Calculated properties

Formula  Space group  Theory  Remark  Energy of mixing from AgCNS and AgCNTe in the R3m structure [meV/atom]
Ag3C3N3TeS2  Cm  LAK  doubtful: it includes the strain energy of another functional's geometry  1.828